Calculated properties

Formula & Space group & Case & Functional & Nearest-neighbour distance d$_{NN}$ of K (neighbour: Al), charge +1 [angstrom] \\
\hline
AlSb & F-43m & interstitial K & DD-RSH-CAM & 2.86 \\